Computed values

## MoC in P-6m2, La migration by the vacancy mechanism, on Mo's site, paired with a vacancy of Mo
r²SCAN results
QB(La, TS) from Bader charge analysis: 1.30 e
transition-state lanthanum magnetic moment: 0 μB
relaxation volume ΔV_rel at the transition state: 13.2 Å3
minimum La-C distance at the transition state: 2.37 Å
minimum La-Mo distance at the transition state: 2.96 Å

## tetragonal Ti2CN in I41/amd, lanthanum–vacancy pair moving on the titanium sublattice, an ordered alloy
r²SCAN results
lanthanum Bader net charge in the minimum-energy state: 1.58 e
magnetic moment of the lanthanum atom in the minimum-energy configuration: 0 μB
relaxation volume in the lowest-energy state: 16.3 Å3
minimum La-N distance in the ground state: 2.24 Å
minimum La-C distance in the ground state: 2.27 Å

## amorphous HfSiO4 with one added La atom, charge +3, mean over cells
r²SCAN results
remark: a learned potential made the glass
Q_Bader(La) at the saddle point of the migration path: 2.21 e
M_tot at the migration TS: 0.0 μB
minimum La–neighbour separation at the saddle point of the migration path: 2.27 Å
strain energy of the glass at the transition state of migration: 4.37 eV

## amorphous Ir45Ta55 with one added La atom, relaxed from the largest voids, mean over sites
r²SCAN results
remark: a learned potential made the glass
QTAIM charge of La at the equilibrium position: 1.08 e
La Bader volume at the local minimum: 18.5 Å3
magnetic moment of La at rest: 0 μB
relaxed NN distance around La: 2.77 Å